Computed values

Within CCSD(T)//ωB97X-D3(BJ), the gas-phase dissociative ionization e⁻ + Mg(EtCp) → Mg + EtCp⁺ + 2 e⁻ (remark: not checked against measurements; a ground state's spin is unsure) is found to have a thermodynamic threshold (T = 0 K) of 9.92 eV.
the aqueous cleavage of the Si-Si bond of SiH(NH2)2-SiH3 (a cluster model of silicon-rich nitride) by OH⁻ (3 additional explicit H₂O, etchant at 1 mol L⁻¹, associative reaction path) was studied in r2SCAN-D4/SMD//B3LYP-D4 (remark: this method missed its lab check), where its Gibbs free energy of activation ΔG‡ at 25 °C for the greatest climb from the reactants or any previously reached minimum equals 39.0 kJ/mol and its log10 of the per-bond transition state theory rate in s⁻¹ at 25 °C in 1 M etchant equals 6.0.
Within PBEsol ΔSCF on HSE06 geometries, an O atom (bonded to 1 Ga at 1.89 Å, 2 Zn at 2.05 to 2.06 Å and 1 In at 2.29 Å; 2.5 Å from the defect's centre; 5.7 Å into the amorphous InGaZnO4 from the interface) at an O vacancy (charge 0; 6.4 Å into the amorphous InGaZnO4 from the interface) in a stack of amorphous Al2O3 on amorphous InGaZnO4 (remark: atoms' shifts narrowly missed their lab check; one small model of the interface) is found to have a change in the same atom's O 1s binding energy on introducing the defect of 0.30 eV, an initial-state component of the O 1s CLS vs. the same atom in the defect-free cell of 0.56 eV and a final-state (screening) contribution to the O 1s binding energy shift relative to the same atom in the defect-free structure of -0.26 eV.
C diffusion along the Σ5 (001) twist grain boundary in fcc Rh was studied in DFT-r2SCAN (remark: this method missed its lab check), where its diffusion activation energy along [310], including any defect formation equals 1.19 eV.
Hafnium at a substitutional site in diamond (C) (zero net charge) was studied in DFT-r2SCAN, where its on-site force constant of Hf along the softest direction equals 21.9 eV/Å², its intermediate principal on-site spring constant k_mid of hafnium equals 69.8 eV/Å² and its on-site force constant of Hf along the stiffest direction equals 69.8 eV/Å².
The reaction Ru(tmm)(CO)3 → Ru(tmm)(CO)2* + CO (Ru(tmm)(CO)3 = tricarbonyl(trimethylenemethane)ruthenium) at a full inhibitor layer of ethanol (bound by EtOH + OH* → C2H5O* + H2O; 5.9 per nm²), less one molecule per cell, on a-HfO₂ with an OH site density of 6.7 sites/nm² (10 Pa gas pressure, 1.19 nm² cell) was studied in transition-state theory on HSE06-D3(BJ)//r2SCAN+rVV10 (remark: not checked against measurements; one patch of a glass that a learned potential made; with estimated vibrations), where its k_B T² d ln k/dT for the reaction from the adsorbed state at 250 °C equals 2.46 eV, its log k (base 10, k in s⁻¹) for the surface reaction from the adsorbed state at 250 °C equals -10.5, its log10 k_r (reverse reaction, k_r in s⁻¹) at 250 °C equals 11.2, its E_a for desorption of the gaseous product (Arrhenius, 250 °C) equals 0.33 eV, its log10 of the desorption rate constant of the gaseous product in s⁻¹ at 250 °C equals 10.7 and its log10 of the reactive uptake coefficient at 250 °C equals -23.2.
the reaction CHCHCHCHC* → CHCHCCHC* + H* on Co(0001) was studied in r2SCAN+rVV10//rev-vdW-DF2 (remark: not checked against measurements; its magnetic state may differ from rev-vdW-DF2's), where its reaction energy E_rxn, non-interacting separate adsorbates equals 0.12 eV.
Within DFT (LDA), antipolar orthorhombic (Pbca) ZrO2 with Sr on 6.25% of the cation sites and compensating vacancies on 3.12% of the O sites, with the dopants filling adjacent cation planes in turn, normal to the polar phase's c axis (no applied stress or strain, modeled with a Zr₃₀Sr₂O₆₂ cell) (remark: not checked against measurements) is found to have a minimum pseudocubic lattice parameter of 5.016 Å, an intermediate pseudocubic lattice parameter of 5.081 Å and a long-axis lattice parameter of the pseudocubic cell of 5.217 Å.
Within ωB97X-D3(BJ), gaseous TaCpCl4⁺ (doublet, cation of: tetrachloro(cyclopentadienyl)tantalum) is found to have a smallest angle between the Ta–Cl and Ta–Cp vectors of 110 ° and a widest Cl-Ta-Cp bond angle of 112 °.
Within RPBE, rhombohedral MoAl₅ (R3̄c) (remark: not checked against measurements) is found to have a spin-summed Fermi surface area of 13.9 Å⁻², a mean Fermi velocity v_F of 6.48 ×10⁵ m/s and a density of states at the Fermi level of 0.254 states/(eV atom).
Within PBE0-D3(BJ)//ωB97X-D3(BJ), the removal of one bromine atom from an isolated CCl₂BrI molecule to leave CCl₂I (remark: not checked against measurements) is found to have a BDE(0 K) of 2.12 eV.
gaseous Ru(tfac)2 (tfac: trifluoroacetylacetonato) was studied in ωB97M(2)//PBE0-D3(BJ), where its spin-state energy difference E_singlet − E_triplet equals 45.0 kJ/mol.
the reaction [Cu(H₂O)₄]⁺ + N₂H₄ ⇌ [Cu(N₂H₄)(H₂O)₂]⁺ + 2 H₂O in water (ligand, in any protonation state: hydrazine) was studied in r2SCAN-D4/SMD//B3LYP-D4 with no outer waters (remark: the same calculation in ωB97M-V/SMD missed its lab check; the method's mean absolute error on like measurements is 8.8 log units), where its log K for binding at 25 °C equals 8.9.
Within r2SCAN+rVV10, the reaction SiCl2(g) + Cl* → SiCl3* (insertion in a surface bond) at a surface Si atom on chlorine-covered silicon (001)-2×1 surface with its in-plane lattice parameter changed by −3.0% (surface supercell of 2.22 nm²) is found to have a TS distance between the two Si atoms that become bonded of 2.69 Å, a R(Si-Cl) in the transition-state geometry, new bond of 2.45 Å, a TS bond length of the Si–Cl bond that is cleaved of 2.24 Å and a lower limit of the transition-state imaginary frequency of 98 cm⁻¹.
the gas-phase addition MoO2(acac)2 + HCl → MoO(acac)2(OH)Cl (acac: acetylacetonate) was studied in PBE0-D3(BJ)//ωB97X-D3(BJ) (remark: not checked against measurements; part of the path wasn't followed, so the barrier may be higher), where its singlet TS enthalpy relative to isolated reactants (T = 298 K) equals 62.9 kJ/mol.
rock-salt Al₀.₆₇Sc₀.₃₃N doped with 25 at.% Ga (cation basis) (cell and ions relaxed to zero stress, single Al₂₀Sc₁₆Ga₁₂N₄₈ SQS cell) was studied in r2SCAN+rVV10, where its ECN of Al equals 5.9, its mean bond distance of Al to its bonded neighbours equals 2.076 Å, its ECN of Sc equals 5.9, its mean bond distance of Sc to its bonded neighbours equals 2.174 Å, its ECN of Ga equals 5.8 and its mean bond distance of Ga to its bonded neighbours equals 2.117 Å.